First-principles data

* příbramite (CuSbSe2): r²SCAN+rVV10 mean vibrational wavenumber of the Cu sublattice 122 1/cm, mean vibrational wavenumber of the Sb sublattice 102 1/cm, mean vibrational wavenumber of the Se sublattice 144 1/cm
* orthorhombic As2GaLiNa2 (No. 64): r²SCAN mean vibrational wavenumber of the Na sublattice 139 1/cm, mean vibrational wavenumber of the Li sublattice 341 1/cm, mean vibrational wavenumber of the Ga sublattice 160 1/cm, mean vibrational wavenumber of the As sublattice 142 1/cm
* monoclinic S2Se2SiSr2 (No. 11): r²SCAN+rVV10 mean vibrational wavenumber of the Sr sublattice 103 1/cm, mean vibrational wavenumber of the Si sublattice 389 1/cm, mean vibrational wavenumber of the Se sublattice 122 1/cm, mean vibrational wavenumber of the S sublattice 246 1/cm
* trigonal FeS6Ti3 (No. 163): r²SCAN mean vibrational wavenumber of the Fe sublattice 114 1/cm, mean vibrational wavenumber of the Ti sublattice 197 1/cm, mean vibrational wavenumber of the S sublattice 255 1/cm
* hexagonal MoRu3 (No. 187): r²SCAN mean vibrational wavenumber of the Mo sublattice 168 1/cm, mean vibrational wavenumber of the Ru sublattice 179 1/cm
* Te3SeO8 (P-1): r²SCAN+rVV10 mean vibrational wavenumber of the Te sublattice 175 1/cm, mean vibrational wavenumber of the Se sublattice 250 1/cm, mean vibrational wavenumber of the O sublattice 405 1/cm
* beta-Cl6W: r²SCAN+rVV10 mean vibrational wavenumber of the W sublattice 140 1/cm, mean vibrational wavenumber of the Cl sublattice 196 1/cm
* orthorhombic Ba2MnScTe5 (No. 36): r²SCAN+rVV10 mean vibrational wavenumber of the Ba sublattice 81 1/cm, mean vibrational wavenumber of the Mn sublattice 165 1/cm, mean vibrational wavenumber of the Sc sublattice 165 1/cm, mean vibrational wavenumber of the Te sublattice 88 1/cm
* triclinic NaClO4·2H2O (No. 2): r²SCAN+rVV10 mean vibrational wavenumber of the Na sublattice 195 1/cm, mean vibrational wavenumber of the H sublattice 1668 1/cm, mean vibrational wavenumber of the Cl sublattice 646 1/cm, mean vibrational wavenumber of the O sublattice 441 1/cm
* AgSn2As3 (Cc): r²SCAN+rVV10 mean vibrational wavenumber of the Ag sublattice 91 1/cm, mean vibrational wavenumber of the Sn sublattice 128 1/cm, mean vibrational wavenumber of the As sublattice 164 1/cm
* trigonal Se2Sr3Te (No. 164): r²SCAN+rVV10 mean vibrational wavenumber of the Sr sublattice 114 1/cm, mean vibrational wavenumber of the Te sublattice 96 1/cm, mean vibrational wavenumber of the Se sublattice 118 1/cm
* Ba2Cu(PO4)2 (C2/m): r²SCAN mean vibrational wavenumber of the Ba sublattice 104 1/cm, mean vibrational wavenumber of the Cu sublattice 215 1/cm, mean vibrational wavenumber of the P sublattice 633 1/cm, mean vibrational wavenumber of the O sublattice 488 1/cm
* tetragonal AsBa2Ca2OSb (No. 107): r²SCAN+rVV10 mean vibrational wavenumber of the Ba sublattice 84 1/cm, mean vibrational wavenumber of the Ca sublattice 186 1/cm, mean vibrational wavenumber of the Sb sublattice 103 1/cm, mean vibrational wavenumber of the As sublattice 117 1/cm, mean vibrational wavenumber of the O sublattice 294 1/cm
* orthorhombic CdPSbSn (No. 24): r²SCAN+rVV10 ⟨ωph⟩ 153 1/cm, first-moment Debye temperature 293 K, largest gap in the vibrational density of states (VDOS) 43 1/cm, zero-point energy correction 28.4 meV/atom, mass-specific isochoric heat capacity at 298 K 0.245 J g⁻¹ K⁻¹
* SnGe2As3 (C2/m): r²SCAN+rVV10 mean vibrational wavenumber of the Sn sublattice 137 1/cm, mean vibrational wavenumber of the Ge sublattice 183 1/cm, mean vibrational wavenumber of the As sublattice 161 1/cm
* cubic OTa (No. 221): r²SCAN mean vibrational wavenumber of the Ta sublattice 145 1/cm, mean vibrational wavenumber of the O sublattice 469 1/cm
* rhombohedral Ac2I2Si (No. 166): r²SCAN+rVV10 mean vibrational wavenumber of the Ac sublattice 77 1/cm, mean vibrational wavenumber of the Si sublattice 220 1/cm, mean vibrational wavenumber of the I sublattice 71 1/cm
* Sr4N2Se (Cmcm): r²SCAN mean vibrational wavenumber of the Sr sublattice 123 1/cm, mean vibrational wavenumber of the N sublattice 292 1/cm, mean vibrational wavenumber of the Se sublattice 119 1/cm
* Gd2Hf2O5S2 (I4/mmm): r²SCAN mean vibrational wavenumber of the Gd sublattice 118 1/cm, mean vibrational wavenumber of the Hf sublattice 175 1/cm, mean vibrational wavenumber of the O sublattice 421 1/cm, mean vibrational wavenumber of the S sublattice 237 1/cm
* trigonal As2BaO8Ru (No. 147): r²SCAN mean vibrational wavenumber of the Ba sublattice 75 1/cm, mean vibrational wavenumber of the Ru sublattice 264 1/cm, mean vibrational wavenumber of the As sublattice 319 1/cm, mean vibrational wavenumber of the O sublattice 446 1/cm
* Na5AuO4 (C2/m): r²SCAN mean vibrational wavenumber of the Na sublattice 217 1/cm, mean vibrational wavenumber of the Au sublattice 138 1/cm, mean vibrational wavenumber of the O sublattice 389 1/cm
* Cu2CdGeTe4 (I-42m): r²SCAN+rVV10 ⟨ωph⟩ 124 1/cm, first-moment Debye temperature 237 K, largest gap in the vibrational density of states (VDOS) 29 1/cm, zero-point energy correction 23.0 meV/atom, mass-specific isochoric heat capacity at 298 K 0.234 J g⁻¹ K⁻¹
* rhombohedral Ca3MnO6Zn (No. 167): r²SCAN+U mean vibrational wavenumber of the Ca sublattice 225 1/cm, mean vibrational wavenumber of the Zn sublattice 166 1/cm, mean vibrational wavenumber of the Mn sublattice 353 1/cm, mean vibrational wavenumber of the O sublattice 401 1/cm